{"compound": "interstitial O near the interface of amorphous SiO2 on amorphous InGaZnO4", "system": "2.9 Å into the amorphous InGaZnO4 from interface 2, bonded to 2 O + 1 Zn at charge +2, bonded to 1 In + 1 Si + 2 Zn at charge -2", "method": "hybrid DFT (HSE06)", "remark": "one site in one model", "total spin moment in charge state +2 [μ_B]": 0.00, "closest-neighbor bond length of the O atom, to another O, charge state +2 [Å]": 1.407, "Q(O) from IAO analysis, charge state +2 [e]": -0.06}
{"compound": "an O dangling bond (backed by one Si) with F in place of the O near the interface of SiO2 on Si(001) (model 3)", "system": "5.4 Å into the amorphous SiO2 from interface 1", "method": "hybrid DFT (HSE06)", "remark": "one site in one model", "total spin moment in charge state 0 [μ_B]": 0.00, "distance from the F atom to its nearest bonded neighbor, Si, in the 0 charge state [Å]": 1.577, "Q(F) from IAO analysis, charge state 0 [e]": -0.55}
{"compound": "C dangling bond (backed by three Si, a C adatom over a second-layer C) with added H near the interface of SiO2 on the polar faces of 4H-SiC (model 2)", "system": "in a-SiO2 0.4 Å from interface 1, the Si-face 4H-SiC(0001)/a-SiO2 interface", "method": "hybrid DFT (HSE06)", "remark": "one site in one model", "total spin moment in charge state 0 [μ_B]": 0.00}
{"compound": "H_i point defect near the interface of a-Al2O3 on a-InGaZnO4", "system": "z = 4.5 Å into a-InGaZnO4 (z = 0 at interface 1), nearest bonded atoms 1 O at q = +1 and 1 Ga at q = -1", "method": "hybrid DFT (HSE06)", "remark": "one site in one model", "total spin moment in charge state -1 [μ_B]": 0.00, "distance from the H atom to its nearest bonded neighbor, Ga, in the -1 charge state [Å]": 1.574, "Q(H) from IAO analysis, charge state -1 [e]": -0.28}